r2SCAN predicts that HfSnSe₂Te₂ [P2/m] has a mean density of states in a window of roughly ±0.2 eV centred on EF of 0.353 states/eV per atom.
MACE-MPA-0 (machine-learned potential) gives InBP₂ [R3m] a volume of 18.3 A^3/atom.
PBE gives Ni₂PSbS₂ [P2₁] a D_calc of 5.742 g/cc, a mean nearest-neighbour distance of 2.288 Å, a length of lattice vector a of 5.777 Å, a b of 5.761 Å, a c lattice constant of 5.808 Å and a conventional-cell β of 90.12 degrees.
LAK predicts that the (001) surface of SrSi2 [P4132] (6.5 Å film) has a work function of 3.47 eV.
LDA predicts that a (101̄0)-oriented film of Pd (around 9 angstroms thick, outermost palladium swapped out for ruthenium) has a work function of 5.62 eV.
PBE predicts that Zn_In (site 2 of 3) in ordered In₀.₃₇₅Ga₀.₆₂₅N [P3m1] (11.1% Zn doping) has a length of lattice vector a of 3.330 Å, a c lattice constant of 21.94 Å, an average distance from the impurity site to the 4 nearest atoms of 2.029 Å and a ΔV/V (per-atom volumes) of -1.384 %.
PBEsol predicts that neutral V_Si (next to 4 Si) in ordered Si₀.₅Ge₀.₃₇₅Sn₀.₁₂₅ [P3m1] (32-atom supercell, referenced to the pure elements) has a ΔEf of 2.35 eV.
r2SCAN predicts that the (010) surface of YPb2TaO6 [Amm2] (12.4 Å film) has an ionization potential of 5.96 eV.
PBEsol gives the LaIr₂Si₂ (100) surface [P4/nmm] (6.3 Å thin film) a work function of 3.98 eV.
PBE predicts that the 3C-SiC (110) surface (H-passivated thin film, t = 15.4 Å) has an electron affinity χ of 3.40 eV.
PBE predicts that neutral V_O in alpha-Li₂O (in the lithium-rich limit, using a cell of 48 atoms) has a ΔEf of 1.09 eV.
RPBE gives Cu_Zn (site 1 of 2) in ordered Mg₀.₅Zn₀.₅O [P3m1] (12.5% Cu doping) a theoretical max. energy gap near EF of 1.165 eV and a theoretical ε(lowest unoccupied) − ε(highest occupied) of 0.000 eV. In experiments on Mg0.5Zn0.5O (alloy), the band gap is 4.5 eV (film).